First-principles data

When the gas-phase dissociation Mo(MeCp)(NO)⁺ → Mo(MeCp)⁺ + NO is calculated with ωB97M-V//ωB97X-D3(BJ) (remark: not checked against measurements; spin-contaminated), the dissociation energy at 0 K is 2.50 eV.

When the gas-phase reaction C4H2⁻ → CHCC + CH⁻ (parent molecule: butadiyne) is calculated with ωB97M-V//ωB97X-D3(BJ) (remark: not checked against measurements; the ion is at best metastable), the dissociation energy at 0 K is 7.09 eV.

When the gas-phase dissociation ZrEt⁻ → Zr⁻ + C2H5 is calculated with ωB97M-V//ωB97X-D3(BJ) (remark: not checked against measurements; an atom's spin-orbit lowering may be too small), the dissociation energy at 0 K is 2.65 eV.

We ran ωB97M-V//ωB97X-D3(BJ) on the gas-phase dissociation MoO(NMe2)2⁺ → MoO(NMe2) + NMe2⁺ (remark: not checked against measurements; a ground state's spin is unsure; the ion is taken intact, though it has a lower isomer) and found that its dissociation energy at 0 K is 5.76 eV.